Calculated properties

We ran DFT (PBEsol) on Sn_In in Cu3Au-type Ni₃In (substituted fraction x = 1/8) and found that its a is 3.682 Å, its average of the 12 shortest interatomic distances from the doping site is 2.596 Å and its volume change per atom is -0.107 %.